Simulation summary

At the DFT (r2SCAN) level, Hf<sub>4</sub>CuInN<sub>2</sub> (hafnium copper indium nitride) (space group P-6m2, no. 187) shows an interband imaginary permittivity ε″ at 3 eV of 14 and an interband imaginary permittivity ε″ at 5 eV of 6.7.
At the DFT (r2SCAN) level, Sr<sub>5</sub>Rh<sub>2</sub>Zn<sub>5</sub> intermetallic (space group C2/m, no. 12) shows an interband imaginary permittivity ε″ at 0.5 eV of 65, an interband imaginary permittivity ε″ at 0.75 eV of 43, an interband imaginary permittivity ε″ at 1 eV of 29, an interband imaginary permittivity ε″ at 1.25 eV of 21, an interband imaginary permittivity ε″ at 1.5 eV of 16 and an interband imaginary permittivity ε″ at 2 eV of 12.
At the DFT (r2SCAN) level, Ag<sub>4</sub>Zn<sub>2</sub>Ga intermetallic (space group Cmmm, no. 65) shows an interband imaginary permittivity ε″ at 3 eV of 11 and an interband imaginary permittivity ε″ at 5 eV of 3.0.
At the DFT (r2SCAN) level, LaAu<sub>2</sub>AlSn intermetallic (space group P4/nmm, no. 129) shows an interband imaginary permittivity ε″ at 0.5 eV of 48, an interband imaginary permittivity ε″ at 0.75 eV of 33, an interband imaginary permittivity ε″ at 1 eV of 22, an interband imaginary permittivity ε″ at 1.25 eV of 16, an interband imaginary permittivity ε″ at 1.5 eV of 18 and an interband imaginary permittivity ε″ at 2 eV of 16.